[DFT (r2SCAN)] Mo2ReSi6 (No. 139): bulk modulus = 227 GPa
[DFT (r2SCAN)] Tl4Sn3O12 (No. 2): bulk modulus = 155 GPa
[DFT (r2SCAN)] ScHfN2 (P-3m1): bulk modulus = 221 GPa
[DFT (r2SCAN)] CsSrMnCrN4 (P21): bulk modulus = 71 GPa
[DFT (r2SCAN)] SmNi4Sn2 (No. 140): bulk modulus = 136 GPa
[DFT (r2SCAN)] Pd2PtAl6 (No. 1): bulk modulus = 121 GPa
[DFT (r2SCAN)] BiSbO4 (No. 2): bulk modulus = 131 GPa
[DFT (r2SCAN)] Si2As2H7 (No. 14): bulk modulus = 4 GPa
[r²SCAN+rVV10] SrBiTiO3F3 (No. 7): bulk modulus = 73 GPa
[DFT (r2SCAN)] Li3GdI6 (C2/m): bulk modulus = 13 GPa
[DFT (r2SCAN)] CrO(PO4) (Pnma): bulk modulus = 40 GPa
[DFT (r2SCAN)] CsSc7Ir4Pt4Al3Te2 (No. 47): bulk modulus = 67 GPa
[DFT (r2SCAN)] Ti2CuAl5 (No. 123): bulk modulus = 122 GPa
[DFT (r2SCAN)] τ-boride Ta2Ni21B6: bulk modulus = 262 GPa
[DFT (PBEsol)] ZrAg6Al2 (No. 139): bulk modulus = 116 GPa
[DFT (r2SCAN)] Li4CaO (P3m1): bulk modulus = 20 GPa